Computed values

We ran DFT (r2SCAN) on tetragonal VTi$_2$B$_2$ in P4/mbm and found that its cell volume per atom is 11.3 Å³/atom.

When CrB-type AlHf is calculated with DFT (r2SCAN), the cell volume per atom is 18.8 Å³/atom.